DFT results

With r²SCAN+rVV10, we obtain for monoclinic C13H13Cl2NO [P21] a conduction-band density-of-states effective mass of 8.2 m_e, an effective conduction band density of states (300 K) of 5.9e+20 cm⁻³, an energy separation between the two lowest conduction bands of 0.00 eV, a hole effective mass m_h* of 13 m_e, a m_dh* of 7.7 m_e and a valence band effective density of states N_v at 300 K of 5.4e+20 cm⁻³.